Computed values

ωB97M-V/SMD//B3LYP-D4 run on second transition state in the aqueous cleavage of the Sn-O bond of Sn(CH3)(OH)2-OSn(OH)2CH3 (a cluster model of a tin-oxo resist) by Cl⁻, 3 further explicit waters, etchant at 1 mol/L, a path on which the metal first binds the new group; at this point: Sn-O breaks finished: Sn-O Wiberg bond order (bond to the leaving group) = 0.06, IAO charge on the central Sn atom = 1.74 e, IAO partial charge of the leaving oxygen atom = -0.94 e
ωB97M-V/SMD//B3LYP-D4 run on the third intermediate in the aqueous cleavage of the Sn-O bond of Sn(CH3)(OH)2-OSn(OH)2CH3 (a cluster model of a tin-oxo resist) by HF, 3 further explicit waters, etchant at 1 mol/L, a path on which the metal first binds the new group; at this point: with the bond whole and a new group other than water on the metal finished: Sn-O Wiberg bond order (bond to the leaving group) = 0.22, IAO charge on the central Sn atom = 1.90 e, IAO partial charge of the leaving oxygen atom = -0.71 e, Wiberg bond order of the new Sn–F bond = 0.45
ωB97M-V/SMD//B3LYP-D4 run on transition state in the aqueous cleavage of the Sn-O bond of Sn(OH)3-OZn(OH)(H2O)2 (a cluster model of an oxide of In, Ga, Zn or Sn, such as IGZO or ITO) by OH⁻, 3 further explicit waters, etchant at 1 mol/L, hydrolysis; at this point: Sn-O breaks finished: Sn-O Wiberg bond order (bond to the leaving group) = 0.07, IAO charge on the central Sn atom = 1.93 e, IAO partial charge of the leaving oxygen atom = -1.11 e
ωB97M-V/SMD//B3LYP-D4 run on second transition state in the aqueous cleavage of the Sn-O bond of Sn(CH3)(OH)2-OSn(OH)2CH3 (a cluster model of a tin-oxo resist) by H3PO4, 3 further explicit waters, etchant at 1 mol/L, a path on which the metal first binds the new group; at this point: 3 H transfers finished: Sn-O Wiberg bond order (bond to the leaving group) = 0.65, IAO charge on the central Sn atom = 1.83 e, IAO partial charge of the leaving oxygen atom = -1.00 e
ωB97M-V/SMD//B3LYP-D4 run on the first intermediate in the aqueous cleavage of the Sn-O bond of Sn(OH)3-OIn(OH)2(H2O) (a cluster model of an oxide of In, Ga, Zn or Sn, such as IGZO or ITO) by H2O2 (keeping its O-O bond), 3 further explicit waters, etchant at 1 mol/L, a path on which the metal first binds the new group; at this point: with the bond whole and a new group other than water on the metal finished: Sn-O Wiberg bond order (bond to the leaving group) = 0.41, IAO charge on the central Sn atom = 1.94 e, IAO partial charge of the leaving oxygen atom = -0.87 e
ωB97M-V/SMD//B3LYP-D4 run on transition state in the aqueous cleavage of the Sn-O bond of Sn(OH)3-OGa(OH)2(H2O) (a cluster model of an oxide of In, Ga, Zn or Sn, such as IGZO or ITO) by acid hydrolysis with H3O⁺, 3 further explicit waters, etchant at 1 mol/L, hydrolysis; at this point: Sn-O breaks and H transfer finished: Sn-O Wiberg bond order (bond to the leaving group) = 0.04, IAO charge on the central Sn atom = 1.99 e, IAO partial charge of the leaving oxygen atom = -0.86 e
ωB97M-V/SMD//B3LYP-D4 run on the second intermediate in the aqueous cleavage of the Sn-O bond of Sn(OH)3-OSn(OH)3 (a cluster model of SnO2) by F⁻, 4 further explicit waters, etchant at 1 mol/L, a path on which the metal first binds the new group; at this point: with the bond whole and a new group other than water on the metal finished: Sn-O Wiberg bond order (bond to the leaving group) = 0.41, IAO charge on the central Sn atom = 1.98 e, IAO partial charge of the leaving oxygen atom = -0.87 e, Wiberg bond order of the new Sn–F bond = 0.45
ωB97M-V/SMD//B3LYP-D4 run on the first transition state in the aqueous cleavage of the Sn-O bond of Sn(CH3)(OH)2-OSn(OH)2CH3 (a cluster model of a tin-oxo resist) by HF with H3O⁺, 3 further explicit waters, etchant at 1 mol/L, its parts already together, a path on which the metal first binds the new group; at this point: Sn-F forms finished: Sn-O Wiberg bond order (bond to the leaving group) = 0.48, IAO charge on the central Sn atom = 1.89 e, IAO partial charge of the leaving oxygen atom = -0.85 e, WBI(Sn–F, forming) = 0.08
ωB97M-V/SMD//B3LYP-D4 run on the fourth transition state in the aqueous cleavage of the Sn-O bond of Sn(OH)3-OSn(OH)3 (a cluster model of SnO2) by HF2⁻, 1 further explicit water, etchant at 1 mol/L, a path on which the metal first binds the new group; at this point: Sn-O breaks finished: Sn-O Wiberg bond order (bond to the leaving group) = 0.05, IAO charge on the central Sn atom = 2.03 e, IAO partial charge of the leaving oxygen atom = -0.92 e
ωB97M-V/SMD//B3LYP-D4 run on transition state in the aqueous cleavage of the Sn-O bond of Sn(OH)3-OSn(OH)3 (a cluster model of SnO2) by water, 2 further explicit waters, in pure water, hydrolysis; at this point: Sn-O breaks finished: Sn-O Wiberg bond order (bond to the leaving group) = 0.03, IAO charge on the central Sn atom = 1.98 e, IAO partial charge of the leaving oxygen atom = -0.92 e
ωB97M-V/SMD//B3LYP-D4 run on the second intermediate in the aqueous cleavage of the Sn-O bond of Sn(CH3)(OH)2-OSn(OH)2CH3 (a cluster model of a tin-oxo resist) by H2PO4⁻, 3 further explicit waters, etchant at 1 mol/L, a path on which the metal first binds the new group; at this point: with the bond whole and a new group other than water on the metal finished: Sn-O Wiberg bond order (bond to the leaving group) = 0.48, IAO charge on the central Sn atom = 1.85 e, IAO partial charge of the leaving oxygen atom = -0.86 e